Calculated properties

## VK2Br6(110) slab (C2/m, no. 12), film thickness 11.7 Å
r²SCAN+SOC results
ionization energy: 6.29 eV

## Al2Cr3WC2 (P3m1, no. 156)
DFT-r2SCAN results
bulk modulus: 211 GPa